Calculated properties

We ran HSE06 on strontium magnesium selenide (SrMgSe₂) (P4/mmm) (remark: doubtful: it includes the strain energy of another functional's geometry) and found that its energy relative to the composition-weighted average of MgSe and SrSe in their Fm3̄m forms is 173.1 meV per atom.